First-principles data

| Formula | Space group | Theory | Result |
|---|---|---|---|
| orthorhombic BaOHBr | No. 62 | r²SCAN | shear elastic modulus 11.1 GPa; E-modulus 29.1 GPa; Poisson's ratio (μ) 0.31; density ρ 4.43 g/cm3; B 23.6 GPa; AU 0.64 |
| trigonal VCaSrF6 | No. 163 | r²SCAN+U | K/G 2.88; longitudinal elastic wave velocity (vl) 5.21 km s⁻¹; transverse wave speed cT 2.54 km s⁻¹; mean sound speed 2.85 km s⁻¹; Debye temperature 338 K; lower limit of lattice thermal conductivity 0.91 W/mK |